DFT results

Q: What does r2SCAN on HSE06 geometries give for zinc incorporated on the silicon sublattice in zinc blende Si0.5Ge0.5 (spin-1/2 center in the ordered alloy, -1 charge state, symmetry close to Cs) (remark: probably depends on the cell's size)?
A: The total spin-up minus spin-down population of the Ge atoms is 0.57 electrons, the total spin-up minus spin-down population of the Si atoms is 0.35 electrons and the total spin-up minus spin-down population of the Zn atoms is 0.08 electrons.

Q: What does r2SCAN on HSE06 geometries give for a pair made of titanium incorporated on the zirconium sublattice and hafnium incorporated on the zirconium sublattice in monoclinic zirconium oxide (charge -1, spin 1/2, about C1 symmetry, nucleus: Zr with 7 O at 2.06 to 2.29 Å, 3.43 Å from the atom with the most spin) (remark: not checked against measurements)?
A: The quadrupolar coupling constant of ⁹¹Zr is -19.8 MHz.

Q: What does HSE06-D3(BJ)//r2SCAN+rVV10 give for the reaction GaCl2* → GaCl* + Cl* (decomposition of an adsorbed fragment; the group's Cl moves to a surface In atom that is three or more bonds from its site, and its Ga atom bonds to a surface N atom that is two bonds from its site) at two bonded surface atoms (In-H and N-GaCl2) on InN (10-10) surface, otherwise clean (1.61 nm² supercell) (remark: r2SCAN+rVV10 missed its lab check on barriers; the surface rearranged as it relaxed)?
A: The E_act, measured from the start of the reaction coordinate is 0.27 eV and the Ea,rev is 0.13 eV.

Task: estimate the LAK with a full core hole on r2SCAN geometries result for an O atom (neighbours Zn at 2.03 Å (which has 5 O), In at 2.09 Å (3 O), In at 2.11 Å (5 O), Zn at 2.14 Å (4 O); 2.93 Å from the defect) at an O vacancy (charge 0; the missing O was bonded to 3 In and 1 Zn; nearest metals In at 1.2 Å, Zn at 2.1 Å, In at 2.3 Å, In at 3.1 Å and In at 3.2 Å) in amorphous indium-zinc oxide (1:2 In:Zn) (1 eV smearing, energy calibration from the experimental ZnO peak position) (remark: such values missed their lab check; a learned potential made the glass; the structure isn't a minimum in HSE06).
Answer: O K-edge XANES onset energy at σ = 0.25 Mb 531.28 eV, center of mass of the O K-edge XAS spectrum between 528 and 548 eV 538.56 eV, E_peak (O K-edge XAS, peak 1 of 2) 535.6 eV and O K-edge NEXAFS peak energy (2nd peak out of 2) 544.9 eV

Task: estimate the PBEsol on rescaled r2SCAN geometries result for a free-standing 1.11 nm thick (10-10) film of Ni2Al3 (P-3m1) (10 atomic layers, both faces Al-terminated, 300 K, current along [1-210]) (remark: not checked against measurements).
Answer: conductance per unit width in the ballistic limit (Fermi energy shifted by -0.2 eV) 7.42 G₀/nm, conductance per unit width in the ballistic limit (Fermi energy shifted by -0.1 eV) 6.85 G₀/nm, conductance per unit width in the ballistic limit (Fermi energy shifted by +0.1 eV) 7.01 G₀/nm and conductance per unit width in the ballistic limit (Fermi energy shifted by +0.2 eV) 7.95 G₀/nm

Q: What does LDA give for anatase TiO2:Be,W (1 Be and 1 W at Ti sites, 16-formula-unit cell) (space group P1, fully optimized lattice, most stable atomic arrangement found, axes referred to ideal anatase with a ≤ b) (remark: not checked against measurements; includes local shifts around the defects)?
A: The mean polar displacement Δ_Ti along a is 0.007 Å, the mean polar off-centring of titanium along the b axis is 0.013 Å and the average c-axis polar displacement of titanium atoms is 0.010 Å.

Q: What does HSE06 give for boron incorporated on the oxygen sublattice in rhombohedral barium titanium oxide (R3m) (remark: not converged with the cell's size; a charge may not be stable; the carriers may be the host's own; the host's gap is unsure)?
A: The Ec − ε(3−/2−) is 0.32 eV.

Task: estimate the PBEsol on HSE06 geometries result for a pair made of silicon incorporated on the hafnium sublattice and magnesium incorporated on the hafnium sublattice in hafnium dioxide (Pca21) (charge -1, spin 1/2, about C1 symmetry, nucleus: Hf with 7 O at 2.05 to 2.32 Å, 3.45 Å from the atom with the most spin) (remark: this charge is never the stable one; the electron may be partly the host's own).
Answer: integrated spin magnetization in the atom's Voronoi volume -0.001 electrons